Calculated properties

Calculations on the BiKSTe(11-20) surface (R3m) (8.6 Å thick layer) with r2SCAN meta-GGA yield a calculated energy band gap of 1.9 eV.
Calculations on Ga substituting for In in PdNi4In (F-43m) (1 in 4) with HSE06 hybrid DFT (remark: doubtful: it includes the strain energy of another functional's geometry) yield a ΔE_sub of 0.2 eV.
With MVS, we obtain for the (11-20) surface of AuSb (R-3m) (6.1 Å film) a work function φ of 4.7 eV.
Calculations on WNb2Si2 (P4/mbm) with rev-vdW-DF2 (remark: doubtful: it includes the strain energy of another functional's geometry) yield a ΔE_f of -0.4 eV/atom.
With DFT-LDA, we obtain for InAg3Sc3Se8 (R-3m) a near-Fermi-level density of states (DOS, window half-width ≈ 0.4 eV) of 0.430 states/eV per atom.
Calculations on MgZn5Se4Te2 (P31m) with PET-OMAD-S (machine-learned potential) yield a C44 of 18.66 GPa, a ν (Hill average) of 0.320, an aggregate compressional wave velocity V_P of 4.048 km s⁻¹, a polycrystalline shear wave velocity of 2.082 km s⁻¹ and a Debye temperature from elastic wave velocities of 237.9 K.
Calculations on TiPt4Au4 (Cm) with r2SCAN+SOC (remark: doubtful: it includes the strain energy of another functional's geometry) yield an energy relative to the composition-weighted average of TiPt8 and TiAu8 in their I4/mmm forms of -17.78 meV/atom.
Calculations on the (100) surface of Y2NBi (P4/nmm) (4.5 Å film) with DFT (PBEsol) yield an ionization potential (IP) of 3.7 eV.
With DFT (PBEsol), we obtain for Zn2EuSiGe (Cmcm) a ρ_calc of 7.016 g/cm³, an average distance from each atom to its closest neighbor of 2.591 Å, an a-axis length of 5.926 Å, a unit-cell parameter b of 10.37 Å, a c of 5.906 Å and a Si–neighbour distance averaged over the 5 closest atoms of 2.462 Å.
With r2SCAN meta-GGA, we obtain for Mg substituting for V in Y2V2O7 (Fd-3m) (1 in 8) a ΔE_sub of 0.5 eV.
With DFT-LDA, we obtain for the point defect V_In^{0} in InTi3S6 (R-3) (40-atom host supercell, chemical potentials taken from the elemental phases) (remark: doubtful: it includes the strain energy of another functional's geometry) an E_f of 0.7 eV.
With optB88-vdW, we obtain for the point defect N_O (next to 2 Cd and 2 Zn) in ordered Cd0.2Zn0.8O (Imm2) (sublattice concentration 1/15) a net spin magnetic moment per cell of 1 μB and a maximum atom-resolved spin moment of 0.658 μB.
Calculations on ZnRb2Po2 (Ibam) with r2SCAN meta-GGA yield an a-axis length of 7.713 Å, a unit-cell parameter b of 14.96 Å and a c of 7.268 Å.
Calculations on the Ni4Nb(001) surface (Imma) (6.1 Å thick layer) with DFT (PBEsol) yield a work function φ of 4.9 eV.
Calculations on the Sc3As2S(010) surface (Immm) (5.3 Å thick layer) with DFT-LDA yield a near-Fermi-level density of states (DOS, window half-width ≈ 0.2 eV) of 0.387 states/eV per atom.
Calculations on a neutral C interstitial in Mg12In3Bi (P4/mmm) (32-atom cell, from the pure elements) with optB86b-vdW (remark: doubtful: it includes the strain energy of another functional's geometry) yield an E_f of 0.3 eV.
Calculations on the point defect V_Cd^{0} (site 3 of 3) in Cd3LiCsO4 (Cm) (27-atom host supercell) with HSE06 hybrid DFT yield a calculated largest gap near E_F of 1.363 eV, a calculated HOMO-LUMO energy gap ΔE_HL of 0.185 eV, a net spin magnetic moment per cell of 2 μB and a maximum atom-resolved spin moment of 0.323 μB.
With DFT (PBEsol), we obtain for Mg2BeTe2Se (Cm) a ΔE_f of -0.7 eV/atom.
With DFT-LDA, we obtain for In7TlTe4 (Cm) (remark: doubtful: it includes the strain energy of another functional's geometry) a ΔE_f of -0.2 eV/atom.
With r2SCAN+SOC, we obtain for AgAl2Te4 (P-42m) a near-Fermi-level density of states (DOS, window half-width ≈ 0.4 eV) of 0.395 states/eV per atom.
With r2SCAN meta-GGA, we obtain for the (100) surface of Ge2Si2C (Imm2) (5.4 Å film) a surface energy per unit area of 1.3 J m-2.
With HSE06 hybrid DFT, we obtain for the point defect V_Mo^{0} in MoZrSeTe3 (P3m1) (24-atom host supercell) a near-Fermi-level density of states (DOS, window half-width ≈ 0.4 eV) of 0.409 states/eV per atom.
With r2SCAN meta-GGA, we obtain for a (110) film of TaRh2Al (about 10 Å thick) a near-Fermi-level density of states (DOS, window half-width ≈ 0.2 eV) of 0.651 states/eV per atom.
With r2SCAN meta-GGA, we obtain for the (110) surface of Ag8Ga (I4/mmm) (12.1 Å film) a surface energy per unit area of 1.1 J m-2.
With HSE06 hybrid DFT, we obtain for YHfCoAs2 (P63mc) a calculated largest gap near E_F of 0.257 eV and a calculated HOMO-LUMO energy gap ΔE_HL of 0.257 eV.
Calculations on the point defect As_P (3-fold site) in Ni12Yb2P7 (P-6) (sublattice concentration 1/14) with HSE06 hybrid DFT (remark: doubtful: the average over energy may be far from the value at the Fermi level itself, and can even change the other way) yield a near-Fermi-level density of states (DOS, window half-width ≈ 0.4 eV) of 0.407 states/eV per atom.
Calculations on Mn substituting for Si in β-ZrSi (Cmcm) (1 in 12) with r2SCAN meta-GGA yield an a-axis length of 3.774 Å, a unit-cell parameter b of 9.992 Å, a c of 3.782 Å, a mean dopant–neighbour distance over the 9 closest atoms of 2.737 Å and a relative change in volume per atom of 1.192 %.
Calculations on the point defect La_i^{0} in La2H2Cl3I (P3m1) (32-atom host supercell) with rVV10 (remark: doubtful: the moment doesn't fit the electron count, so bands are partly filled on this k-mesh) yield a net spin magnetic moment per cell of 2.096 μB and a maximum atom-resolved spin moment of 0.299 μB.
With DFT (PBEsol), we obtain for the point defect V_Yb^{0} (site 3 of 3) in Ag3Yb5 (Fmmm) (32-atom host supercell) a mean outward relaxation of the nearest neighbours around the defect of -0.059 Å and a largest atomic shift in the host crystal of 0.254 Å.
With vdW-DF-cx, we obtain for Sn substituting for Sb in Ca3NSb (P63/mmc) (1 in 6) (remark: doubtful) a net spin magnetic moment per cell of 0.001 μB and a maximum atom-resolved spin moment of 0.000 μB.
With r2SCAN meta-GGA, we obtain for the point defect C_N (next to 1 Hf and 5 Zr) in NbZr3Hf2N6 (P4mm) (16.7% C doping) an a-axis length of 3.216 Å, a c of 13.74 Å, a mean dopant–neighbour distance over the 6 closest atoms of 2.271 Å and a relative change in volume per atom of 1.457 %.
With r2SCAN+D4, we obtain for the point defect V_Se^{0} (next to 1 Mg and 3 Zn) in Zn4Mg2S3Se3 (Cm) (48-atom host supercell) a calculated largest gap near E_F of 2.288 eV and a calculated HOMO-LUMO energy gap ΔE_HL of 2.288 eV.